First-principles data

AuPdMo (I4mm) by r2SCAN -> field gradient Vzz (Mo) 2.28 ×10²¹ V/m², field gradient's asymmetry (Mo) 0.00, quadrupole coupling size (Mo) 1.21 MHz, highest NQR line (Mo) 0.364 MHz, field gradient Vzz (Pd) 1.08 ×10²¹ V/m², field gradient's asymmetry (Pd) 0.00
In5Mg4Ca (P4/mmm) by r2SCAN -> field gradient Vzz (Ca) -0.69 ×10²¹ V/m², field gradient's asymmetry (Ca) 0.00, quadrupole coupling size (Ca) 0.678 MHz, highest NQR line (Ca) 0.145 MHz